SevenNet-0 (machine-learned potential) predicts that Cu2ZnSnO4 in P-3m1, trigonal (+0.75% (0001) biaxial strain) has a volume of 13.8 Å³ per atom. DFT-PBEsol gives LiNbO2S in Cc, monoclinic (remark: doubtful) a hole mass (harmonic mean over directions) of 0.755 m_e. DFT-PBEsol gives Hg2AsI in R3m, rhombohedral (-0.8% (0001) biaxial strain) a lattice constant a of 4.465 Å, a lattice constant c of 22.97 Å, a density of 7.575 g/cm³, a mean distance to the nearest neighbour of 2.669 Å, a shortest distance from As to its first shell of neighbours of 2.532 Å and a longest distance from As to its first shell of neighbours of 2.581 Å. PET-OMat-S (machine-learned potential) predicts that ordered Hf0.5Ti0.5Ta0.5Nb0.5O4 in Cmm2, orthorhombic has a volume of 12.1 Å³ per atom.